monoclinic Mg4PAsI2 in P2/m, monoclinic
functional: PET-MAD-S 1.6+D3(BJ) (machine-learned potential)
shear modulus (Hill average): 27.41 GPa
Young's modulus (Hill average): 68.62 GPa
highest zone-centre vibration of the computed cell: 325.4 cm⁻¹
Poisson's ratio (Hill average): 0.252
longitudinal speed of sound in a polycrystal: 4.545 km/s
transverse speed of sound in a polycrystal: 2.618 km/s

tetragonal Sc2CuRu in P4/mmm, tetragonal
functional: PET-OMAD-S (machine-learned potential)
shear modulus (Hill average): 51.15 GPa
Young's modulus (Hill average): 134.0 GPa
highest zone-centre vibration of the computed cell: 269.0 cm⁻¹
energy of mixing from ScRu and ScCu in the Pm-3m structure: -56.66 meV/atom
Poisson's ratio (Hill average): 0.310
longitudinal speed of sound in a polycrystal: 5.326 km/s

trigonal Na3HF2 in P-3m1, trigonal
functional: PET-MAD-S 1.6 (machine-learned potential)
shear modulus (Hill average): 29.61 GPa
Young's modulus (Hill average): 70.39 GPa
elastic constant C11: 76.56 GPa
elastic constant C12: 16.91 GPa
elastic constant C13: 19.63 GPa
elastic constant C33: 73.67 GPa

In2AlGaS4 in I-42m
functional: HSE
shear modulus (Hill average): 25.93 GPa
Young's modulus (Hill average): 63.15 GPa
elastic constant C11: 67.53 GPa
elastic constant C12: 21.91 GPa
elastic constant C13: 10.62 GPa
elastic constant C33: 120.2 GPa

GaAl3P3Sb in Amm2
functional: MACE-MPA-0 (machine-learned potential)
shear modulus (Hill average): 37.62 GPa
Young's modulus (Hill average): 97.85 GPa
Poisson's ratio (Hill average): 0.300
Vickers hardness (empirical estimate): 5.681 GPa
longitudinal speed of sound in a polycrystal: 6.273 km/s
transverse speed of sound in a polycrystal: 3.351 km/s

tetragonal CsCdAs in P4/nmm, tetragonal
functional: PET-MAD-S 1.6 (machine-learned potential)
shear modulus (Hill average): 13.29 GPa
Young's modulus (Hill average): 32.62 GPa
elastic constant C11: 46.72 GPa
elastic constant C12: 7.24 GPa
elastic constant C13: 12.67 GPa
elastic constant C33: 25.35 GPa

orthorhombic MgLuAlO4 in Imma, orthorhombic
functional: MACE-MPA-0 (machine-learned potential)
shear modulus (Hill average): 76.15 GPa
Young's modulus (Hill average): 195.8 GPa
Poisson's ratio (Hill average): 0.285
longitudinal speed of sound in a polycrystal: 6.549 km/s
transverse speed of sound in a polycrystal: 3.589 km/s
elastic Debye temperature: 525.6 K

monoclinic Mg4VPAs6 in Cm, monoclinic
functional: GGA-PBEsol
shear modulus (Hill average): 10.81 GPa
Young's modulus (Hill average): 30.38 GPa
highest zone-centre vibration of the computed cell: 384.7 cm⁻¹
energy of mixing from Mg2PAs3 and Mg2VAs3 in the Cmc21 structure: 2.383 meV/atom
Poisson's ratio (Hill average): 0.406
longitudinal speed of sound in a polycrystal: 4.377 km/s